DFT-HSE06 gives Cs2Ga2Te3S (space group C2/c) a magnetic moment of 0.00 μB/atom.